reduced-density amorphous InGaZnO4 (ρ = 5.24 g cm⁻³), O atom (bonded to 2 Ga and 1 Zn at 1.86 to 2.04 Å), defect-free, melt-quenched sample 4 by LAK on r²SCAN geometries (remark: such values missed their lab check; a learned potential made the glass) -> oxygen-17 quadrupolar coupling C_Q 5.78 MHz